Compound & Space group & System & Method & Longitudinal acoustic velocity (polycrystalline average) [km/s] & Isotropic aggregate V_S [km/s] & Debye temperature from elastic wave velocities [K] & observed \\
\hline
fcc Mg & - & - & PET-OMat-S (machine-learned potential) & 4.972 & 2.617 & 307.0 & Mg (P63/mmc): longitudinal speed of sound 5823 m/s, or 5.823 km/s (293 K), transverse speed of sound 3.08 km/s, Debye temperature 406 K (calorimetric, low-temperature limit, low-temperature calorimetry) \\
cubic AlFeLa2O6 & Fm-3m & - & MACE-MPA-0 (machine-learned potential) & 6.684 & 3.865 & 563.9 & - \\
cubic Cd2F6KRb & Fm-3m & - & PET-OMat-S (machine-learned potential) & 4.443 & 2.266 & 288.1 & - \\
cubic O3SrTi & Pm-3m & on the lattice of SrMnO3 & DFT-PBEsol & 9.184 & 5.171 & 776.2 & unstrained O3SrTi (Pm-3m): Debye temperature 490 K; unstrained O3SrTi (perovskite structure, Pm-3m): transverse speed of sound 4.78 km/s (polycrystal); unstrained O3SrTi (perovskite, cubic, Pm-3m): longitudinal speed of sound 8.029 km/s (298 K, Hill average of single-crystal constants, ultrasonic pulse) \\